DFT results

HSE06 run on Cr₂PtB₂ (space group Immm), lattice parameters set to Cr₂NiB₂ values finished: D(E) averaged from about 0.2 eV below to about 0.2 eV above EF = 0.343 states/eV per atom
PBEsol run on TiTaO4 (space group I-4m2), +1.6% biaxial strain in the (001) plane, other dimensions held finished: D(E) averaged from about 0.2 eV below to about 0.2 eV above EF = 0.683 states/eV per atom, spin polarization around the Fermi energy = 81.68 %, largest atomic spin magnetic moment = 0.589 μ_B, E(ε) − E(0) = 9.610 meV per atom, mean in-plane stress σ∥ (positive = tensile) = 7.919 GPa
r2SCAN+D3(BJ) run on Hf₃SSeTe₄ (space group P3m1), ε_biax = +1.6% in the (0001) plane finished: D(E) averaged from about 0.2 eV below to about 0.2 eV above EF = 0.112 states/eV per atom, E(ε) − E(0) = 5.088 meV per atom, mean in-plane stress σ∥ (positive = tensile) = 1.830 GPa
HSE06 run on CV₂ (space group P3̄m1), uniaxial [0001] strain of -1.2% finished: D(E) averaged from about 0.2 eV below to about 0.2 eV above EF = 0.317 states/eV per atom, mean magnitude of the group velocity on the Fermi surface = 2.898 10⁵ m/s, E(ε) − E(0) = 2.318 meV per atom, axial stress under uniaxial loading (tensile positive) = -6.026 GPa
LDA run on orthorhombic chromium monoboride, strained +3% in shear between [001] and [010] finished: D(E) averaged from about 0.2 eV below to about 0.2 eV above EF = 0.646 states/eV per atom, mean magnitude of the group velocity on the Fermi surface = 3.502 10⁵ m/s, E(ε) − E(0) = 5.553 meV per atom, shear stress = 7.423 GPa
PBEsol run on Ba₂Ga₃Al₄Ge (space group P4̄m2) finished: D(E) averaged from about 0.2 eV below to about 0.2 eV above EF = 0.223 states/eV per atom, Hill shear modulus = 40.86 GPa, Hill Young's modulus EH = 99.02 GPa, elastic tensor component C11 = 96.66 GPa, elastic tensor component C12 = 31.86 GPa, elastic tensor component C13 = 39.82 GPa
PBEsol run on Cu3Au-type TiIr₃, under 4 GPa pressure finished: D(E) averaged from about 0.2 eV below to about 0.2 eV above EF = 0.669 states/eV per atom, mean magnitude of the group velocity on the Fermi surface = 4.964 10⁵ m/s
r2SCAN+rVV10 run on ScMnIr₄ (space group F4̄3m) (remark: not the ground state) finished: D(E) averaged from about 0.2 eV below to about 0.2 eV above EF = 0.838 states/eV per atom, spin polarization around the Fermi energy = -16.99 %, largest atomic spin magnetic moment = 4.269 μ_B
optB88-vdW run on Ti₃SbO₂ (space group P3̄m1) finished: D(E) averaged from about 0.2 eV below to about 0.2 eV above EF = 0.858 states/eV per atom
PBEsol run on Ag₅Li₃ (space group P4/mmm), ε_biax = +0.5% in the (110) plane finished: D(E) averaged from about 0.2 eV below to about 0.2 eV above EF = 0.336 states/eV per atom, E(ε) − E(0) = 0.077 meV per atom, mean in-plane stress σ∥ (positive = tensile) = 0.274 GPa
r²SCAN run on TiNi2Ga (space group P4/mmm) finished: D(E) averaged from about 0.2 eV below to about 0.2 eV above EF = 0.737 states/eV per atom, mean magnitude of the group velocity on the Fermi surface = 2.914 10⁵ m/s
HSEsol run on C40 titanium disilicide, uniaxial [11̄00] strain of +1.5% finished: D(E) averaged from about 0.2 eV below to about 0.2 eV above EF = 0.307 states/eV per atom, E(ε) − E(0) = 3.223 meV per atom, axial stress under uniaxial loading (tensile positive) = 5.003 GPa